ordered Cs0.5Rb0.5AuClF2 [Cm] was studied in r2SCAN, where its mean interatomic distance between cesium and its 9 nearest neighbouring atoms equals 3.292 Å and its mean interatomic distance between rubidium and its 9 nearest neighbouring atoms equals 3.166 Å.